Within HSE06, carbon on the oxygen site with added hydrogen near the interface of a-Al2O3 on a-InGa3Zn2O8 (within non-crystalline InGa3Zn2O8, 1.0 Å from interface no. 1) (remark: one site in one model; a metastable level; the glass itself may hold the carrier; includes a wider rearrangement of the stack; this method missed its lab check) is found to have a defect level (0/-1) above E_V of a-InGa3Zn2O8 of 2.07 eV.
substitutional N on an O site near the amorphous HfO2/amorphous InGa3Zn2O8 interface (layer: amorphous HfO2, distance from interface 1: 5.5 Å, bonded atoms: 4 Hf) was studied in HSE06 (remark: one site in one model; includes a wider rearrangement of the stack; this method missed its lab check), where its defect level (+2/-1) above E_V of a-InGa3Zn2O8 equals 2.66 eV, its E_C − E_t (+2/-1, a-InGa3Zn2O8) equals 0.20 eV, its defect level (+2/-1) above E_V of a-HfO2 equals 2.14 eV and its E_C − E_t (+2/-1, a-HfO2) equals 3.42 eV.